r²SCAN+U predicts that monoclinic LiV6O13 (space group C2/m, #12) has a wavelength (dip in reflectance) of 490 nm and a reflectance (dip in reflectance) of 16 %.
r²SCAN gives Ir2AgZn3 (space group Cmmm) a reflectance (450 nm) of 51 %, a reflectance (550 nm) of 57 %, a reflectance (633 nm) of 57 % and a reflectance (650 nm) of 57 %.
r²SCAN+rVV10 predicts that monoclinic ordered SiSe0.5S1.5 (space group Cm, #8) has a gap slope with pressure of -199 meV/GPa, a calculated gap slope with log volume of 2.37 eV, a calculated least direct gap slope with log volume of 1.41 eV and a hydrostatic bulk modulus of 11.9 GPa.
r²SCAN predicts that monoclinic Sc2Pd2Ge (space group C2/c, #15) has an elastic constant (C46) of 5.3 GPa.
r²SCAN+U shifted to the HSE06 gap gives orthorhombic Rb2WF7 (space group Pmn21, #31) a refractive index at long wavelengths of 1.51, an electronic permittivity of 2.27, a refractive index at 589 nm of 1.53, a birefringence at long wavelengths of 0.023, a birefringence at 589 nm of 0.016 and an onset of direct absorption at 1 per μm of 5.83 eV.
r²SCAN gives tetragonal Zr2MoGa (space group P4/mmm, #123) a colour CIELAB (L*) of 78, a colour CIELAB (a*) of 2, a colour CIELAB (b*) of 0.00 and a colour CIELAB (C*) of 2.
r²SCAN gives monoclinic Na2SrP2S6·8H2O (space group C2/c, #15) a r2SCAN gap without the coupling of 3.76 eV.
r²SCAN+rVV10 predicts that cubic Ba6Ge2ON (space group Fm-3m, #225) has a bulk modulus of 42 GPa.
r²SCAN gives orthorhombic Na2ZnSiO4 (space group Pna21, #33) a mean Bader charge (Na) of 0.88 e, a mean Bader charge (Zn) of 1.32 e, a mean Bader charge (Si) of 3.30 e and a mean Bader charge (O) of -1.59 e.
r²SCAN gives KCrHfS4 (space group Pm) an electrons per atom (filled shells, K 3p) of 6.0, a band centre from the valence band top (filled shells, K 3p) of -13.70 eV, an electrons per atom (filled shells, Cr 3d) of 4.7, a band centre from the valence band top (filled shells, Cr 3d) of -2.04 eV, an electrons per atom (filled shells, Hf 5d) of 2.6 and an electrons per atom (filled shells, S 3p) of 4.8.
HSE06 predicts that Ba2AgCuSe2F2 (space group P-4m2) has a calculated band gap of 2.41 eV.
HSE06 gives tetragonal TlCuCl2F (space group I4/mcm, #140) a sizes of the largest moments within atomic spheres (Cu) of 0.74 μB.
r²SCAN gives V4Sn2CN (space group P-3m1) a largest spin moment within a sphere of 1.23 μB.
r²SCAN gives orthorhombic Nb3Co3Ir2 (space group Pmmm, #47) a volume of 14.2 Å³/atom.
r²SCAN predicts that hexagonal Ni2TiSi (space group P63/mmc, #194) has a quadrupole coupling size (Ti) of 19.4 MHz, a highest NQR line (Ti) of 4.16 MHz, a field gradient Vzz (Si) of 5.25 ×10²¹ V/m² and a field gradient's asymmetry (Si) of 0.00.
r²SCAN gives orthorhombic YAu2Al5 (space group Immm, #71) a plasma frequency of 4.70 eV, a rms Fermi velocity of 7.79 ×10⁵ m/s, a resistivity times mean free path of 18.2 ×10⁻¹⁶ Ω m², a lowest plasma frequency of 4.01 eV, a highest plasma frequency of 5.68 eV and a resistivity times mean free path along best axis of 12.8 ×10⁻¹⁶ Ω m².